First-principles data

## NaAuS2 (space group Pmmm)
PET-OMat-S (machine-learned potential) results
E$_f$: -0.46 eV/atom